Calculated properties

[r2SCAN] KLiS2O7 (space group P1): cell volume per atom = 15.3 Å³ per atom